compound, space group, case, functional, ⁶⁹Ga quadrupole coupling constant [MHz], spin-up minus spin-down electron count in the atom's Voronoi cell [electrons]
β-gallium sesquioxide, "C2/m, no. 12", "Li_i-N_O associate, charge +1, spin 1/2, on the O site with 3 Ga at a mean 1.87 Å, about C1 symmetry, nucleus: Ga with 3 O at 1.83 to 1.86 Å and 1 N at 1.89 Å, 1.89 Å from the atom with the most spin", r2SCAN on HSE06 geometries, 17.9, -0.003
wurtzite GaN, P63mc, "Mn on Ga's site next to a vacancy of N, charge +1, spin 2, about Cs symmetry, nucleus: Ga with 4 N at 1.94 to 1.96 Å, 3.13 Å from the atom with the most spin, mean of 2 alike", PBEsol on HSE06 geometries, 7.33, 0.014